## a-SiO2 with OH coverage of 4.1 nm⁻², C atom (in a molecule with no bond to the surface; bonded to H and 2 N; C-N 1.32 to 1.36 Å) of intact adsorbed 1,2,4-triazole, adsorbed at a surface density of 0.69 × 10¹⁴ per cm²
PBEsol ΔSCF on r²SCAN+rVV10 geometries results
remark: its lab check passed, but had no case like this; one small patch, and a learned potential made the glass; the surface is metastable, as it has a lower form
C 1s binding energy (referenced to the vacuum level of the adsorbate-free surface, calibrated to one measured line): 292.32 eV